{"formula": "monoclinic Fe4La2SrBa5O15", "sg": "#9", "xc": "r2SCAN+U", "E_f [eV atom⁻¹]": -2.75}
{"formula": "orthorhombic LiTeBr4 (001) surface", "sg": "#66", "xc": "r2SCAN+rVV10", "surface energy [J/m2]": 0.15}